DFT results

Task: estimate the optB86b-vdW result for rhombohedral Ru-Ag compound RuAg in R3̄m, #166.
Answer: V/N 15.2 Å3/atom